Compound	Space group	System	Functional	Remark	Result
alpha-quartz SiO2	P3221	S on O's site next to a vacancy of Si, charge -2	r2SCAN meta-GGA	-	Bader partial charge q on one oxygen atom lying 3.0 Å from the defect center -1.61 e; Bader partial charge q on one oxygen atom lying 3.2 Å from the defect center -1.62 e; Bader partial charge q on one oxygen atom lying 3.3 Å from the defect center -1.61 e; Bader partial charge q on one silicon atom lying 3.4 Å from the defect center 3.22 e; Bader partial charge q on one oxygen atom lying 3.5 Å from the defect center -1.58 e; Bader partial charge q on one silicon atom lying 3.6 Å from the defect center 3.17 e
α-Al2O3	R-3c	interstitial H next to interstitial O, charge -1	r2SCAN meta-GGA	-	Bader partial charge q on one oxygen atom lying 5.3 Å from the defect center -1.67 e
monoclinic HfO2(-111) fluorinated to 18.3 F atoms/nm²	-	surface O atom (bonded to 3 Hf; 4.7 Å below the adsorbate-free surface's top heavy atom; one of 3 alike) beside intact adsorbed aniline, areal coverage of 0.76 per square nanometer	r2SCAN on r2SCAN+rVV10 geometries	the surface is metastable, as it has a lower form; a bond of the surface opens	atoms-in-molecules (AIM) charge on O in the ground state -1.27 e; QTAIM charge of O in the presence of the core hole, including the hole's charge -0.77 e; full span of initial-state O 1s XPS shifts within the set of like atoms (highest − lowest) 0.24 eV
InGaZnO4	P2/m	W on In's site next to interstitial F, Ga and Zn ordered in rows, charge +2, on the In site with 6 O at 2.17 to 2.23 Å	r2SCAN meta-GGA	-	Bader partial charge q on one oxygen atom lying 0.9 Å from the defect center -1.01 e; Bader partial charge q on one oxygen atom lying 2.2 Å from the defect center -1.21 e; Bader partial charge q on one indium atom lying 2.2 Å from the defect center 1.97 e; Bader partial charge q on one indium atom lying 2.3 Å from the defect center 1.96 e; Bader partial charge q on one oxygen atom lying 2.4 Å from the defect center -1.22 e; Bader partial charge q on one zinc atom lying 2.5 Å from the defect center 1.39 e